Crystal	Symmetry	Functional	Spin splitting between the valence band edges [eV]	Absolute difference between majority- and minority-spin CBM energies [eV]
usovite-type Cr2CuCaBa2F14	-	r²SCAN+U	1.47	2.48
CeO2H2Cl	#11	r²SCAN+U	2.48	0.76
CsVS2O8	#147	r²SCAN+U	1.56	1.29
C18H24CuN6O6	#2	r²SCAN+rVV10	0.36	1.65
NpLi2KBr6	#146	r²SCAN+U	1.30	0.80
EuMoO4F	P21/c	r2SCAN meta-GGA	0.23	3.29
NpInCl5	#15	r²SCAN+U	0.11	0.84
Y2EuF8	#8	r2SCAN meta-GGA	6.31	0.10
Cs3MoF8	Cmc21	r²SCAN+U	0.65	0.63
URb2CsF6	#146	r²SCAN+U	5.80	0.06
Al3YbSrO7	#35	r2SCAN meta-GGA	0.13	3.77
Gd7Cs2SiCl18	#148	r²SCAN+rVV10	1.87	0.05
SnCrLaSrO6	#7	r²SCAN+U	1.16	0.75
CrMgAgCl6	#163	r²SCAN+U	0.03	1.22
V9O17	#1	r²SCAN+U	1.78	1.11
MnCe2BaS5	#140	r2SCAN meta-GGA	0.87	0.31
VCrO4	#12	r²SCAN+U	1.51	0.16
Mn5FeO12	C2/m	r²SCAN+U+rVV10	0.17	0.20
PuCeK2O4	#10	r²SCAN+U	3.18	0.37
Fe2ScO5B	#55	r²SCAN+U	0.16	0.21
Rb2AgPu3O12	R-3m	r²SCAN+U	0.01	0.04
TiFr3Cl6	#15	r²SCAN+U+rVV10	1.74	0.62
SrCoS2O8	#148	r²SCAN+U	0.22	2.01
V3TiO8	#9	r²SCAN+U	2.19	0.86
NiK4F6	#167	r²SCAN+U	0.00	0.22
YMnCl6	C2	r²SCAN+U+rVV10	0.89	2.71
CuMn2P2O8	#2	r²SCAN+U	0.93	2.82
WCeO4Br	#7	r²SCAN+U	0.81	0.02
U2CeRb3S6	#12	r²SCAN+rVV10	2.71	0.37
CoMn2Ti3P6O24	#1	r²SCAN+U	0.66	0.00
Cs2GaNpBr6	C2/m	r²SCAN+U	0.64	0.69
K2CuC2O6	#43	r²SCAN+U	0.09	2.81